DFT results

Calculations on AlI adsorbed on Al-terminated D023-ZrAl3(110) with r2SCAN+rVV10//rev-vdW-DF2 (remark: the same calculation in rev-vdW-DF2 missed its lab check on binding energies) yield a Gibbs free energy change on adsorption (harmonic) at 200 °C and 10 Pa of -1.26 eV, a Gibbs free energy change on adsorption (harmonic) at 300 °C and 10 Pa of -1.01 eV and a Gibbs free energy change on adsorption (harmonic) at 400 °C and 10 Pa of -0.77 eV.
Calculations on Rh(CH2CHCH2)3* + H* -> Rh(CH2CHCH2)2* + CH3CHCH2* on Rh (111) with harmonic transition-state theory on rev-vdW-DF2 (remark: this method missed its lab check on barriers; the barrier may be far too high, as the path may not begin at the reactant's lowest pose; only an estimate, as no saddle converged) yield a 200 °C forward rate constant per site at unit coverages, log10(k/s⁻¹) of 4.0, a 300 °C forward rate constant per site at unit coverages, log10(k/s⁻¹) of 5.7, a 400 °C forward rate constant per site at unit coverages, log10(k/s⁻¹) of 6.9 and a base-10 logarithm of the per-site reverse rate constant in s⁻¹ at 300 °C and unit coverages of -7.8.
With DD-r2SCAN, we obtain for Bi on Al's site in α-Al2O3 (net spin 1 μB at charge -1 and 0 μB at charge -2) a trap level E_t − E_v (-1/-2) of 8.40 eV and a trap depth E_c − E_t (-1/-2) of 1.74 eV.
Calculations on Sb on Si's site next to Te on Si's site in diamond cubic Si (Fd-3m) (in its lowest form at each charge) with HSE yield a minimum principal component of the elastic dipole tensor, charge state +1, Fermi level at the valence band maximum (positive for expansion) of 12.4 eV, a middle eigenvalue of the elastic dipole tensor, charge state +1, E_F at the valence band maximum (positive for lattice expansion) of 12.4 eV and a highest elastic dipole principal value for the defect with charge +1, Fermi level at the top of the valence band (expansion positive) of 18.4 eV.
Calculations on breaking of the Hf–O bond of cluster Hf(OH)3–OY(OH)2(H2O) (model of doped or mixed HfO2) by H2O2 in water without cleaving the O–O bond of H2O2 (3 extra explicit H2O, [etchant] = 1 M, incoming ligand coordinates to the metal first) with r2SCAN-D4/SMD//B3LYP-D4 (remark: this method missed its lab check; the change with temperature is unreliable; the metal has fewer neighbors than in many solids, so may react far more easily than its film; the metal may hold too few waters; ωB97M-V's barriers on metals are below measured ones; forms with a further bridge, which can be much lower, were left out) yield a common logarithm of the transition-state theory (TST) rate per bond per second in 1 molar etchant at 80 °C of 4.3.
Calculations on the Σ5 (210)[001] symmetric tilt GB in CsCl-type RuAl with Ru on Al sites (with 0.84 solute atoms per square nanometre) with r²SCAN (remark: the functionals differ on the solute's moment) yield a magnetic moment at the Ru solute site of 0.78 μB.
With r²SCAN, we obtain for Ta-for-Si substitution at the (112)[1-10] symmetric tilt grain boundary in WSi2 with the C11b structure (most stable site, solute coverage of 1 atom per 0.82 nm²) a smallest Ta-Si spacing around the Ta solute of 2.57 Å, a smallest Ta-W spacing around the Ta solute of 2.73 Å, a q_Bader of the Ta solute of 1.12 e and a Voronoi cell volume of the Ta solute of 17.5 Å^3.
Calculations on a Ga atom (bonded to 4 O; 3.18 Å from the defect) at interstitial H (charge -1; as H on metal; nearest metals In at 1.9 Å, In at 2.0 Å, In at 2.3 Å, Ga at 3.2 Å and In at 3.3 Å) in amorphous In-Ga oxide (In:Ga = 2:1) with r²SCAN (remark: such values missed their lab check; a learned potential made the glass; usually not the lowest form at this charge) yield a C_Q (e²qQ/h) of ⁷¹Ga of 12.8 MHz and a quadrupolar asymmetry of 0.66.
Calculations on a N–N defect pair (N_O–N_O) in β-Ga2O3 (C2/m) (q = +2, 3-fold coordinated O site, Ci symmetry) with HSE06 at r2SCAN's lattice yield a length of the defect's N-N bond of 1.232 Å.
Calculations on an ordered monolayer of the thiol C8H18S (R-SH → RS* + ½ H2, R = octyl) on bare Cu(110) (4.46 molecules per nm², 2 per cell) with rev-vdW-DF2 (remark: this kind of calculation missed its lab check; without the metal adatoms that real thiolates bind) yield a monolayer thickness (top atom of the uncoated surface to top atom of the molecules, excluding H) of 9.4 Å.
Calculations on an Al–Be defect pair (Al_C–Be_C) in cubic C (Fd-3m) (charge +1, spin 1, about C3v symmetry, nucleus: C with 3 C at 1.51 to 1.58 Å, 1 Be at 1.66 Å and 1 Al at 2.14 Å, 3.02 Å from the atom with the most spin, mean of 3 alike) with PBEsol on HSE06 geometries yield a ¹³C isotropic hyperfine parameter a_iso of 3.30 MHz, an axial component b of the carbon-13 hyperfine tensor (A∥ = a + 2b) of 2.47 MHz and a spin density integrated over the atom's Voronoi cell of 0.039 electrons.
With HSE, we obtain for a near-interface Ga dangling bond backed by three As, HfO2 on GaAs(110) (1.0 Å into the GaAs from interface 2, the lower (110) face of GaAs against HfO2, total charge 0, reaction: Ga• + H2O → Ga-OH + H) (remark: one path at one site in one model; the dangling bond's spin starts on another atom; the released atom ends up bonded, not free; not checked against measurements) an E_a,rev of 0.92 eV.
With PBE0-D3(BJ)//ωB97X-D3(BJ), we obtain for the gas-phase silylation Ta((CH3)3CN)(N(CH3)2)3 + SiHCl3 → Ta((CH3)3CN)(N(CH3)2)2(SiCl3) + HN(CH3)2 (remark: not checked against measurements; one step's saddle wasn't found in DFT) an enthalpy change at 298 K from the separated reactants to the singlet activated complex of step 1 of 2 of 36.1 kJ mol⁻¹.
With harmonic transition-state theory on optB88-vdW//rev-vdW-DF2, we obtain for the SiI2CH3* → CH3* + SiI2* step on the ScSi(010) slab with Sc and Si in its terminating layer (bulk axis order c < a < b) (remark: the same calculation in rev-vdW-DF2 missed its lab check on barriers; only an estimate, as no saddle converged; a reactant or product has no intact minimum; further bonds break past the saddle) a decadic logarithm of the forward rate coefficient in s⁻¹ at 200 °C of 8.9, a decadic logarithm of the forward rate coefficient in s⁻¹ at 300 °C of 9.6 and a decadic logarithm of the forward rate coefficient in s⁻¹ at 400 °C of 10.1.
With r2SCAN on HSE06 geometries, we obtain for Si on C's site next to vanadium (V, which isn't a vacancy) on Si's site in 4H-SiC (P63mc) (4H polytype, charge -1, spin 1, on the quasi-cubic site of C and the quasi-cubic site of Si, about C3v symmetry, nucleus: Si with 3 C at 1.88 to 1.89 Å and 1 Si at 2.17 Å, 3.78 Å from the atom with the most spin, mean of 3 alike) (remark: the isotropic part lacks core polarization) a ²⁹Si Fermi contact term of -14.1 MHz and an anisotropic part b of the silicon-29 hyperfine interaction (where A∥ = a + 2b) of -0.93 MHz.
With r²SCAN, we obtain for zinc blende Al0.67Sc0.33N with Zn on 2.08% of the cation sites and O on 2.08% of the anion sites (stress-free, one quasi-random Al31Sc16ZnN47O cell) (remark: not checked against measurements) a relative energy (wurtzite phase = 0) of 102.2 meV per formula unit.
Calculations on SiO2 (P41212) (α-cristobalite structure, in shear on (001) along [010], other stresses relaxed) with RPBE yield a τ_true at shear strain γ = 1.4% of 1.03 GPa, a τ_true at shear strain γ = 1.92% of 1.40 GPa, a τ_true at shear strain γ = 2.4% of 1.79 GPa and a τ_true at shear strain γ = 2.7% of 1.95 GPa.
With RPBE//rev-vdW-DF2, we obtain for the reaction Hf(HN(CH3)2)(N(CH3)2)Cp(NH)* → Hf(N(CH3)2)Cp(NH)* + HN(CH3)2* on Hf/N-terminated HfN(100) (remark: the top lies below the separated reactants or products) a transition-state energy relative to the adsorbed reactant of -0.09 eV.
Calculations on a C atom (in C2H6Al; bonded to 3 H and Al, and to Hf of the surface) of the adsorbed product of the step O-H* + AlMe3 → O-AlMe2* + CH4 on hydroxylated m-HfO2(-111) slab with 2.3 singly coordinated and 2.3 bridge-bonded OH groups per nm² of surface (adsorbed at a surface density of 0.76 × 10¹⁴ per cm²) with r2SCAN ΔSCF on r2SCAN+rVV10 geometries (remark: not checked against measurements; the product may have lower forms) yield a chemical shift of the carbon 1s binding energy relative to carbon bound to 3 H and Al in vapour-phase trimethylaluminium of -0.79 eV, an initial-state C 1s CLS (ref.: C bonded to 3 H and Al in gas-phase TMA, AlMe3) of 0.51 eV and a final-state (screening) contribution to the C 1s core-level shift relative to C bonded to 3 H and Al in gaseous AlMe3 of -1.30 eV.
With r2SCAN+rVV10, we obtain for the etch step *NH2 + *NH → *N + NH3(g) (NH3 forming from NH2 and a neighbouring NH; once the site has reacted with 3 HCl) on bare cubic TaN(100), distorted (1.54 nm² surface cell) (remark: not checked against measurements; a higher saddle may lie on the way; its electronic state is in doubt; other bonds change too; the ideal slab's distortion is peculiar to this cell; the initial surface may have a lower form; the reference surface relaxed to a lower form; the saddle covers only a later part of the step) a barrier height of 1.03 eV.
With PBEsol on r2SCAN+rVV10 geometries, we obtain for a shorted capacitor of wurtzite Al0.86B0.14N (0001) between Al(111) electrodes (8 cation planes thick, ordered alloy with zigzag chains of the rarer cation, fcc Al strained to fit the film, abrupt single-domain model) (remark: not checked against measurements; the electrode is strained by up to 5.2%; an electrode reconstructed) a through-thickness electric field in the film (positive along P, negative against it) of 0.2 MV/cm.
With PBEsol on HSE06 geometries, we obtain for a substitutional Tc impurity at the Al site (Tc_Al) in 2H-AlN (charge +1, spin 1/2, about Cs symmetry, nucleus: Al with 4 N at 1.86 to 1.95 Å, 2.93 Å from the atom with the most spin) a ²⁷Al nuclear quadrupole coupling constant (NQCC) of 8.07 MHz and a spin density integrated over the atom's Voronoi cell of 0.013 electrons.
With PBE0-D3(BJ)/SMD//B3LYP-D4, we obtain for Ti(OH)3–OTi(OH)3 + H3O⁺(aq) (Ti–O acid hydrolysis, TiO2 cluster model) (2 additional explicit water molecules, 1 M etchant, hydrolysis) (remark: this method missed its lab check; the metal has fewer neighbors than in many solids, so may react far more easily than its film; the metal may hold too few waters; ωB97M-V's barriers on metals are below measured ones; forms with a further bridge, which can be much lower, were left out) an overall free-energy barrier ΔG‡ (25 °C, largest climb from the reactants or any earlier minimum) of 38.0 kJ mol⁻¹ and a common logarithm of the transition-state theory (TST) rate per bond per second in 1 molar etchant at 25 °C of 6.1.
Calculations on the gas-phase dissociation Se(NHMe)(NEtMe) → Se(NHMe) + NEtMe with r2SCAN-D4//ωB97X-D3(BJ) (remark: not checked against measurements) yield a bond dissociation energy D_0 of 1.59 eV.
Calculations on an O atom (bonded to 2 Ga and 1 Zn; 2.54 Å from the defect) at an O vacancy holding two H (charge 0; as two H on metals; the missing O was bonded to 3 Ga and 1 Zn; nearest metals Ga at 1.7 Å, Ga at 2.0 Å, Ga at 2.4 Å, Zn at 2.7 Å and Ga at 3.5 Å) in non-crystalline In–Ga–Zn oxide with [In]:[Ga]:[Zn] = 1:4:1 with LAK on r2SCAN geometries (remark: such values missed their lab check; a learned potential made the glass) yield a ¹⁷O quadrupolar coupling constant C_Q of 5.41 MHz.
Calculations on a Ga atom (bonded to 4 O; 3.06 Å from the defect) at an O vacancy (charge 0; the missing O was bonded to 2 Ga and 1 Zn; nearest metals Ga at 1.6 Å, Ga at 1.9 Å, Zn at 2.6 Å, Ga at 3.0 Å and Ga at 3.1 Å) in non-crystalline In–Ga–Zn oxide with [In]:[Ga]:[Zn] = 1:2:1 with HSE06 on r2SCAN geometries (remark: such values missed their lab check; a learned potential made the glass) yield a C_Q (e²qQ/h) of ⁷¹Ga of 9.1 MHz.
Calculations on substitutional Hf (Hf_Nb) in bcc Nb with RPBE (remark: the same calculation in PBEsol missed its lab check) yield a trace of the relaxation volume tensor of 4.1 Å^3, a dE_f/dε for biaxial strain in the (110) plane, tension positive of -22 meV/% and a dE_f/dε (uniaxial stress ∥ [100], tensile ε > 0) of -12 meV/%.
With PBE0-D3(BJ)/SMD//B3LYP-D4, we obtain for Si–O bond cleavage at SiF2-O in the SiF2O(SiH2O) ring (a cluster model of strained SiO2) by H3PO4 in aqueous solution (3 additional explicit water molecules, 1 M etchant, associative mechanism) (remark: this method missed its lab check; in ωB97M-V/SMD it lies below a neighboring minimum, so is no barrier from that side) a free energy of the H-transfer transition state TS4 relative to the isolated reactants at 25 °C of -19.7 kJ mol⁻¹.
With rev-vdW-DF2, we obtain for the aminosilane (CH3)3Si-N(CH3)2 on an otherwise adsorbate-free Re(0001) facet (molecular adsorption, coverage 0.95 nm⁻²) (remark: the same calculation in r2SCAN+rVV10 missed its lab check) an adsorption energy (negative if bound) of -1.15 eV.
With DD-r2SCAN, we obtain for C on O's site in bixbyite In2O3 (Ia-3) (net spin 1 μB at charge +3 and 0 μB at charge +2) (remark: it has rearranged away from the named sites; a lower state was found; one charge is never the lowest (negative U)) a configuration-coordinate difference ΔQ between the q = +3 and q = +2 equilibrium geometries of 6.92 amu^½ Å and a largest atomic displacement between the +3 and +2 charge states of 0.57 Å.
Calculations on Ga-for-Cu substitution in amorphous Cu50Ta50 (mean value over the sites sampled) with PBEsol on r2SCAN geometries (remark: not checked against measurements; a learned potential made the glass; only 2 sites gave a value) yield an E_sub with μ_Ga and μ_Cu set to the bulk elements of -0.57 eV.
With DD-PBE0 on r2SCAN geometries, we obtain for Co_i in amorphous HfAl2O5 (ε_F = E_g/2, referenced to the VBM) (remark: not checked against measurements; a learned potential made the glass) an equilibrium charge state of 2 e.